First-principles data

DFT (r2SCAN) run on an extra Cu atom in amorphous GeSe, charge 0, mean over cells' lowest sites (remark: this method missed its lab check; a learned potential made the glass; charge or spin leaves the guest in some cells; an electronic state is unsure) finished: nearest-neighbour distance from Cu = 2.34 angstrom
DFT (r2SCAN) run on silicon (No. 227), Cu_i at the 90° Shockley partial, Burgers vector 1/6⟨112⟩, line along ⟨110⟩, glide plane (111), core structure: glide set, with the single-period reconstruction, one defect per 15.4 Å of line finished: nearest-neighbour distance of Cu in the bulk, charge state +1 = 2.42 angstrom, Löwdin atomic charge on Cu in the bulk (q = +1) = 0.88 e